{"formula": "Al3 Br2 Ga1 P2", "case": "2D sheet", "xc": "PBEsol", "mean distance to the nearest neighbour [Å]": 2.460, "height between the outermost atoms [Å]": 8.694, "lattice constant a [Å]": 3.507, "lattice constant b [Å]": 4.930, "mean distance from Al to its 4 nearest neighbours [Å]": 2.491, "mean distance from Ga to its 4 nearest neighbours [Å]": 2.440}
{"formula": "β-Nb2N", "sg": "P-31m", "case": "neutral N vacancy (site 1 of 2), 27-atom cell", "xc": "r2SCAN", "density of states within about 0.4 eV of the Fermi level [states/eV per atom]": 0.487}